First-principles data

At the B3LYP-D4/C-PCM with 12 explicit outer waters level, aqueous-phase [Zr(C4H5NO4)(OH)2(H2O)2] (pentagonal bipyramidal, singlet, ligand bound by 1 amine N and 2 carboxyl O; ligand, in any protonation state: L-aspartate) shows an average bond distance between Zr and the carboxyl O of the ligand of 2.165 angstrom, a ⟨r(Zr–N_amine)⟩ of 2.369 angstrom, a mean Zr–OH bond distance of 2.047 angstrom, a mean zirconium–oxygen distance for inner-sphere water ligands of 2.295 angstrom, a number of H-bonds donated by the solute to the outer waters of 5 and a number of hydrogen bonds accepted from outer-sphere water molecules of 5.